First-principles data

We ran GGA-PBE on tetragonal CHfN2Zr2 (I4mm, no. 107) and found that its density of states within about 0.2 eV of the Fermi level is 0.264 states/eV per atom, its shear modulus (Hill average) is 171.2 GPa, its Young's modulus (Hill average) is 417.0 GPa, its elastic constant C11 is 470.2 GPa, its elastic constant C12 is 169.3 GPa and its elastic constant C13 is 108.1 GPa.
When the (100) surface plane of tetragonal ThCu2Si2 (thorium copper silicide) (P4/nmm, no. 129) (d_slab = 6.1 Å) is calculated with r²SCAN, the density of states within about 0.2 eV of the Fermi level is 0.615 states/eV per atom.
When a (001) slab of Ta2NbGe6 (tantalum niobium germanide) (~14 Å thick ({0001} of the parent hexagonal lattice), outermost Ta replaced by W) is calculated with rev-vdW-DF2, the density of states within about 0.2 eV of the Fermi level is 0.538 states/eV per atom.
When trigonal Ta2VC3 (tantalum vanadium carbide) (P-3m1, no. 164) is calculated with GGA-PBE, the density of states within about 0.2 eV of the Fermi level is 0.408 states/eV per atom, the shear modulus (Hill average) is 205.8 GPa, the Young's modulus (Hill average) is 505.8 GPa, the elastic constant C11 is 575.6 GPa, the elastic constant C12 is 156.8 GPa and the elastic constant C13 is 200.3 GPa.